[HSE06 on r2SCAN geometries] In-Ga-O in the amorphous phase (In:Ga at. ratio 3:1), O atom (bonded to 4 In; 3.17 Å from the defect) at an O vacancy with one H 2.6 Å away (charge -1; as H on metal; the missing O was bonded to 3 In; the metals nearest to the vacant site are In at 1.6 Å, In at 2.2 Å, In at 2.5 Å, In at 2.8 Å and Ga at 3.0 Å) (remark: such values missed their lab check; a learned potential made the glass; it may ionize in a larger cell; metals trap two of the electrons, and in HSE06 such forms are almost never as stable as charge +1): ¹⁷O QCC (C_Q) = 3.71 MHz
[PW6B95-D3(BJ)//ωB97X-D3(BJ)] gas-phase ligand exchange between WH2Cl4 and BH3 to form WH3Cl3 and BH2Cl (remark: not checked against measurements): Δ_rH(298 K) = -54.8 kJ/mol
[rev-vdW-DF2] (0001) face of beta-Si3N4 covered with 6.0 OH and 6.0 NH per nm², ordered monolayer of the silanetriol C12H25F3O3Si (O-H* + R-Si(OH)3 → O-Si(OH)2R* + H2O, R = 12,12,12-trifluorododecyl), surface density 2 molecules per nm², 1 in each cell (remark: not checked against measurements; the silanes aren't cross-linked; the uncoated surface has a lower, rebuilt form): SAM formation energy per molecule vs the unfunctionalized surface and gas-phase precursor (negative if exothermic) = -1.55 eV, reaction energy per unit area relative to the uncoated surface and gas-phase molecules (negative = favorable) = -3.1 eV/nm²
[hybrid DFT (HSE06)] HfZrO4 in Pc, complex of yttrium incorporated on the zirconium sublattice and yttrium incorporated on the zirconium sublattice (Y_Zr–Y_Zr), ordered alloy, lowest-energy configuration for each charge state (remark: the pair may not be bound; its two charges lie on unlike sites or axes; not checked against measurements): charge-state transition level (0/−2) referenced to the VBM = 1.05 eV, pressure coefficient of the (0/-2) charge transition level with respect to the valence band edge = -9 meV/GPa, pressure coefficient of E_C − ε(0/-2) = 20 meV/GPa
[ωB97M-V//ωB97X-D3(BJ)] gas-phase protolysis Ti(CH3)2Cp2 + HCl → Ti(CH3)Cp2Cl + CH4 (remark: this method missed its lab check on activation energies): H(TS) − H(separated reactants) at 298 K on the singlet (S = 0) surface = 15.2 kJ/mol
[PBE0-D3(BJ) on r2SCAN+rVV10 geometries] glassy In2O3, reaction In-O + HCl → In-Cl + H-O of one molecule with one In-O bond, one reaction site selected for a low transition state, bond length 2.21 Å, 5 O on the attacked In, 4 In on the leaving O, angles to that bond at O of 91°, 97° and 155° (remark: a learned potential made the glass): computed band gap at Γ of the host cell before the molecule is added = 2.79 eV
[DFT (r2SCAN)] OsAl in Pm-3m, Si on Os's site, rich limits set by the pure elements or spontaneous vacancies, ignoring other compounds (remark: not checked against measurements): Si impurity formation energy in the Os-rich limit, referenced to bulk Si = 0.72 eV, Si impurity formation energy in the Al-rich limit, referenced to bulk Si = -0.17 eV
[r2SCAN+rVV10] α-cristobalite SiO2(101) with 4.9 single silanols per nm², band of the antisymmetric C-H stretch of CH3 bonded to Hf (2 modes per cell) at the reacting site after the step O-H* + Hf(MeCp)2Me(OMe) → O-Hf(MeCp)2Me* + MeOH, 1.6 nm² cell (remark: such values missed their lab check in r2SCAN+rVV10; the product may have lower forms): intensity-weighted harmonic frequency ΣI_iω_i/ΣI_i = 3074 cm⁻¹, anharmonic frequency (Morse estimate) = 2944 cm⁻¹, vibrational wavenumber in the harmonic approximation with hydrogen exchanged for deuterium = 2274 cm⁻¹
[r2SCAN+rVV10] hydrogenated amorphous silicon carbide (SiC:H) with 42% H (modelled as Si40C44H60), reaction Si-CH3 + H2S → Si-SH + CH4 of one molecule with one Si-CH3 bond, at one 1.88 Å bond picked as typical, with the attacked Si bonded to 4 C, and the leaving C to 3 H and 1 Si at angles of 106°, 108° and 120° to the bond (remark: the glass is a bond-switching model): zero-point energy correction to the pre-reaction complex energy (relative to the free gas and the empty glass) = 0.11 eV, transition-state ΔZPE with respect to the free molecule and the bare glass = 0.09 eV, ΔZPE of reaction (free gas + empty glass → reacted glass + gas-phase by-product) = 0.06 eV
[DFT (r2SCAN)] In-Ga-O in the amorphous phase (In:Ga at. ratio 1:2), O atom (bonded to 2 In and 2 Ga at 1.89 to 2.39 Å), undefected host, quenched structure no. 5 (remark: such values missed their lab check; a learned potential made the glass): ¹⁷O QCC (C_Q) = -2.24 MHz, η (EFG) = 0.41
[optB88-vdW//rev-vdW-DF2] the reaction SiH3CH3* → SiH2CH3* + H* on Si-terminated C54-TiSi2(111) precovered with 17.6 Ti per nm², 1.36 nm² cell (remark: the same calculation in rev-vdW-DF2 missed its lab check on clean surfaces' barriers; the program warned about an electronic state; an adsorbed state may be short-lived; it may split as it lands): E_TS − E_IS, with the adsorbed reactant as initial state = 0.04 eV
[harmonic transition-state theory on optB88-vdW//rev-vdW-DF2] step in which adsorbed CH3C(O)CHC(CH2)O and adsorbed O react to give adsorbed CH2C(O)CHC(CH2)O and adsorbed OH on Rh(100) (remark: the same calculation in rev-vdW-DF2 missed its lab check on barriers; a lower path, on which other bonds change too, may exist): log10 of the forward rate constant in s⁻¹ at 200 °C, per site at unit coverages = 4.7, log10 of the forward rate constant in s⁻¹ at 300 °C, per site at unit coverages = 6.1, log10 of the forward rate constant in s⁻¹ at 400 °C, per site at unit coverages = 7.1, base-10 logarithm of the per-site reverse rate constant in s⁻¹ at 300 °C and unit coverages = 2.6
[transition-state theory on PBEsol with r2SCAN+rVV10's prefactor] single Co adatom on 3% biaxially tensile-strained Au(111) (remark: not checked against measurements): rate constant k_hop(25 °C) per path, easiest direction = 4.7e+10 s⁻¹, rate constant k_hop(100 °C) per path, easiest direction = 1.1e+11 s⁻¹
[PBEsol ΔSCF on r2SCAN+rVV10 geometries] clean Cu(111) surface, surface Cu atom (bonded to H and 9 Cu, and to B of the adsorbate; 0.1 Å above the adsorbate-free surface's top heavy atom) beside the adsorbed product of the step BH3 → BH2* + H*, areal coverage of 1.14 per square nanometer (remark: its lab check passed, but had no case like this; the product may have lower forms): BE(Cu 2p3/2) relative to the Fermi edge with single-line experimental calibration = 933.04 eV, binding energy offset of the copper 2p3/2 photoemission peak from the substrate's own peak = 0.23 eV
[HISS] Ge dangling bond (backed by three Ge) with added OH near the HfO2/Ge(001) interface, bottom interface Ge(001)/HfO2, no. 2, 0.6 Å on the Ge side (remark: one site in one model; one charge is only metastable; a lower structure may be missing; the passivant also bonds to other atoms; a nearby site is lower; a lower state of another sort isn't counted; its depth differs with its charge; the same calculation in HSE06 missed its lab check): 0/-1 trap level above the germanium valence band edge = 1.91 eV
[r2SCAN-D4//ωB97X-D3(BJ)] gas-phase dissociative electron attachment e⁻ + MgCp(NEt2) → Mg(NEt2) + Cp⁻ (remark: not checked against measurements): thermodynamic threshold (T = 0 K) = 1.77 eV